DFT results

Compound	Symmetry	System	Functional	Remark	Result
gas-phase dissociation ZnMe(NSi2H6) → Zn(NSi2H6) + CH3	-	-	B2GP-PLYP-D3(BJ)//ωB97X-D3(BJ)	not checked against measurements	energy required to break the bond at T = 0 K 3.17 eV
Si(001)-(2×1) slab with the remaining surface sites passivated by hydrogen	-	band of the wag of SbH2 bonded to Ge (one mode per cell) at the reacting site after the step SbH3(g) → SbH2* + H* (at the two atoms of one dimer (bare Ge and bare Ge)), 2.4 nm² cell	r²SCAN+rVV10	not checked against measurements; this method's intensities are noisy on Si and Ge, and weak ones by twofold or more; the product may have lower forms	IR intensity per cell from the dynamic dipole normal to the surface 12 km/mol
molybdenum mononitride	Pnma, orthorhombic	diffusion of interstitial H	PBEsol on rescaled r²SCAN geometries	not checked against measurements	diffusion barrier along [010] without ZPE correction 1.01 eV; activation energy for migration parallel to [010] including r2SCAN zero-point energy 1.05 eV
arsenic-doped Si3Ge (P-4m2) containing 3.8×10²⁰ cm⁻³ of substitutional As_Ge (3.12% of that sublattice)	-	ordered alloy, periodic array of neutral dopants, at the undoped r2SCAN lattice, no spin-orbit coupling	LAK on r²SCAN geometries	not checked against measurements	rms electron–impurity matrix element times supercell volume at momentum transfer 0.57 Å⁻¹, 0.21 eV from the band edge 31 eV Å³
Cl on S's site with added H near the interface of amorphous HfO2 on monolayer MoS2	-	1.3 Å into the monolayer MoS2 from interface 1	TASK	one site in one model; shallow levels aren't counted	stable charge state with the Fermi level at the VBM of monolayer MoS2 2 e; stable defect charge at EC − EF = 0 in 1L MoS2 1 e
titanium nitride	Fm-3m, cubic	A step, running along a close-packed direction and exposing a square microfacet, on N-terminated (111) terraces, unreconstructed, one layer high, from the vicinal (335) surface with terraces 9.5 Å wide, lowest-energy edge termination in PBEsol at midway chemical potentials, whose least coordinated atom is N with 3 neighbours, with 0.33 fewer N atoms per period than the crystal and its terraces would have	RPBE on rescaled PBEsol geometries	such dipoles came out smaller than the few measured ones	electric dipole moment of one repeat length of step (positive for work function change ΔΦ < 0) 1.027 D
InAs	F-43m	slip by 1/2[1-10] on (111), in the glide set	PBEsol on r²SCAN geometries	not checked against measurements	unstable stacking-fault energy, also relaxed sideways 1031 mJ/m²
gas-phase reaction Bi(SiH3)Cl2 → BiCl2 + SiH3	-	-	PBE0-D3(BJ)	not checked against measurements	ΔH_diss(298 K) of the bond 197.4 kJ/mol; entropy of reaction at 298 K and 1 bar 153 J/(mol K)
HfI4 adsorbed on a bare NiSi(010) slab, Pnma convention with the shortest lattice constant along b	-	coverage 0.89 per nm², intact	r²SCAN+rVV10	partly dissociated, with a bond stretched by over 18%; the thin slab distorts; the surface is metastable, as it has a lower form; at best metastable, as a reacted form is lower in r2SCAN+rVV10	shortest Hf-Ni bond length between adsorbate and surface 2.80 Å; shortest Hf-Si bond length between adsorbate and surface 2.62 Å; shortest I-Si bond length between adsorbate and surface 2.63 Å; shortest I-Ni bond length between adsorbate and surface 2.62 Å; largest Δd(Hf-I) on adsorption 0.600 Å
the gas-phase reaction [CdMe2]2 → 2 CdMe2	-	-	PBE0-D3(BJ)	not checked against measurements; the dimer is a loose pair	dissociation enthalpy at 298 K 10.7 kJ/mol; entropy of reaction at 298 K and 1 bar 100 J/(mol K)
gas-phase dissociation AlMeCl2⁺ → AlMeCl + Cl⁺	-	-	ωB97M-V//ωB97X-D3(BJ)	not checked against measurements	ΔE_diss(0 K) 7.93 eV
dissociative electron attachment to gas-phase GaCl2(NC4H8) forming NC4H8⁻ and GaCl2	-	ligand: pyrrolidino	PBE0-D3(BJ)//ωB97X-D3(BJ)	not checked against measurements	thermochemical threshold at 0 K 2.52 eV
Al(111) slab, initially bare, with S surface coverage of 10.9 atoms per square nanometre	-	reaction H2S(g) → S(surface) + H2(g), 0.83 nm² cell	r²SCAN+rVV10	this method missed its lab check; a rebuilt layer, which a real surface needn't reach	average ΔE of reaction over the coverage range from zero to the present coverage -1.76 eV
non-crystalline In–Ga–Zn oxide with [In]:[Ga]:[Zn] = 10:1:1	-	O atom (neighbours In at 2.04 Å (which has 5 O), In at 2.07 Å (6 O), In at 2.14 Å (6 O), In at 2.45 Å (7 O)), defect-free, quenched sample 4, rearranged to a lower form, 1 eV broadening, energy scale calibrated to ZnO's measured peak	r²SCAN with a full core hole	such values missed their lab check; a learned potential made the glass	O K-edge XANES onset energy at σ = 0.25 Mb 531.68 eV; O K-edge absorption centroid position in the 528–548 eV window 538.63 eV; E_peak (O K-edge XAS, peak 1 of 3) 533.6 eV; energy of the 2nd of 3 maxima in the oxygen K-edge X-ray absorption spectrum 538.4 eV; energy of the 3rd of 3 peaks in the O K-edge XAS spectrum 546.5 eV
bare Mo(110)	-	surface Mo atom (bonded to 10 Mo, and to O and Cl of the adsorbate; 0.2 Å above the adsorbate-free surface's top heavy atom) beside intact adsorbed MoO2Cl2, coverage 0.89 per nm²	r²SCAN on r²SCAN+rVV10 geometries	partly dissociated, with a bond stretched by over 18%; at best metastable, as a reacted form is lower	ground-state partial charge on Mo from Bader analysis 0.42 e; Bader charge of Mo with the core hole (hole charge included) -0.01 e
(10-14) surface of NiCl2	-	reaction Ni(OiPr)* + Cl* → Ni vacancy + NiCl(OiPr)(g) at a top Ni atom (originally bonded to 5 Cl), 1.44 nm² cell	ωB97M-V//r²SCAN+rVV10	not checked against measurements	etch product desorption energy 3.73 eV
cubic yttrium oxide	Ia-3, cubic	Se atom occupying an O lattice site (Se_O)	G0W0@r²SCAN + r²SCAN relaxation energies	an unsure finite-size correction; the carriers may be the host's own; a charge may not be stable; the host's gap may be too narrow; not converged with the cell's size; not checked against measurements	trap level Et − Ev (4+/6+) 0.55 eV
a Si dangling bond (backed by three Si) near the interface of HfSiO4 on Si(001)	-	0.5 Å into the Si from interface 2, the lower (001) face of Si against HfSiO4, total charge +1, reaction: Si-H + H on an anion → bare Si + H2	HSE06 hybrid DFT	one path at one site in one model; the H2 is bound to the site; this method missed its lab check	relative energy of the transition state (zero: isolated neutral dangling bond + gaseous H2 + hole at the top of the Si valence band) -0.14 eV; ΔE of the final state (reference: dangling bond alone at q = 0, free H2, one hole at the Si VBM) -0.20 eV
an O vacancy in amorphous Ga-Zn oxide (Ga:Zn = 1:5)	-	mean over samples	r2SCAN meta-GGA	a learned potential made the glass; not checked against measurements; the RPA puts such levels lower in energy	E_CBM − ε(+2/0), each charge state in its own ground-state site -0.18 eV
the reaction Ti(C2H4)CpCl2* → TiCpCl2* + C2H4* on Al-terminated γ-TiAl(110)	-	-	optB88-vdW//rev-vdW-DF2	this method puts whole depositions too far uphill	ΔE of reaction with adsorbates at infinite separation -0.44 eV
gas-phase dissociative ionization e⁻ + SbCl2(OMe) → SbCl(OMe) + Cl⁺ + 2 e⁻	-	-	PBE0-D3(BJ)//ωB97X-D3(BJ)	not checked against measurements	thermochemical threshold at 0 K 16.52 eV
CCHCHC* dissociation to 2 CHC* on Ru(10-15)	-	-	RPBE//rev-vdW-DF2	-	activation barrier relative to the adsorbed reactant 0.88 eV
gas-phase ion-pair formation e⁻ + nBuOH → CH2CH2OH⁺ (rearranged) + C2H5⁻ + e⁻	-	parent molecule: 1-butanol	CCSD(T)//ωB97X-D3(BJ)	not checked against measurements	thermochemical threshold at 0 K 10.39 eV
ferroelectric LiNbO3	R3c	Y on Li's site	HSE06 hybrid DFT	a further charge may be stable	q_max (stable charge states) 2 e; minimum stable charge q_min 0.00 e